We ran PBEsol on r²SCAN geometries on one impact of a neutral 25 eV F atom on Si(100)-(2×1), with one Cl on each dimer atom (incident along the normal, aimed at a point 0.1 Å from the highest Si atom, on a line that passes 0.75 Å from Cl 1.9 Å above the top and 0.10 Å from Si at the top, slab at 0 K, at the moment of the greatest force on the projectile) (remark: not checked against measurements; one trajectory, not a mean) and found that its potential energy (relative to the slab at rest and the projectile far away) is 8.55 eV.